Within PBE, PdRuTi2 (No. 225) is found to have a formation energy of -0.56 eV/atom.

Within PBE, SrLa2Pt2 (P4/mbm) is found to have a formation energy of -0.87 eV/atom.